compound	symmetry	system	theory	result
vacancy-ordered double perovskite Rb2RuCl6	-	-	HSE06 hybrid DFT	calculated lowest direct bandgap 1.87 eV
Ba12Sr6Mg	#148	-	r2SCAN meta-GGA	Sr–Mg nearest-neighbor distance 4.00 Å; Ba–Mg nearest-neighbor distance 4.22 Å; shortest Ba–Ba bond length 4.26 Å
Zr5Fe6Al	#71	-	r2SCAN meta-GGA	average Bader volume of Zr 14.7 Å^3; average Bader volume of Fe 18.1 Å^3; average Bader volume of Al 13.9 Å^3
MgZn3Al12	P4/mmm	-	r2SCAN meta-GGA	ΔH_f 0.0 eV/atom
Sr2YGeS5	Cmc21	-	HSE06 hybrid DFT	calculated bandgap energy 0.0 eV
C12H11NO3	P-1	-	r2SCAN+rVV10	m_e* (DOS) 6.8 m₀; N_c at 300 K 4.5e+20 cm⁻³; energy separation to the next conduction band 0.01 eV; hole effective mass m_h* 9.3 m₀; m_dh* 9.9 m₀; hole effective density of states (Nv) at 300 K 7.8e+20 cm⁻³
Rh2TeO6	P42/mnm	-	r2SCAN meta-GGA	V_zz(Rh) 5.73 ×10²¹ V/m²; EFG asymmetry (Rh) 0.56; V_zz(Te) 5.11 ×10²¹ V/m²; EFG asymmetry (Te) 0.32
Tl2MnTi2Se6	#12	-	HSE06 hybrid DFT	calculated bandgap energy 0.7 eV
CuAuSn3	#2	Mössbauer signal from 119Sn nuclei	r2SCAN meta-GGA	mean IS (vs. CaSnO3 or SnO2) 2.57 mm/s
TaMoFe4	#216	-	r2SCAN meta-GGA	DOS(E_F) (with SOC) 0.56 per eV per atom
NiPdPtAl	Pmmm	-	r2SCAN meta-GGA	optical dielectric constant (real part, 633 nm) -7.6; imaginary part of the dielectric function at 633 nm 32
Na2MgSn2Se6	C2/m	-	r2SCAN+rVV10	magnitude of the Mg quadrupole coupling constant 1.87 MHz; highest NQR transition frequency for Mg 0.561 MHz; V_zz(Sn) 3.45 ×10²¹ V/m²; EFG asymmetry (Sn) 0.08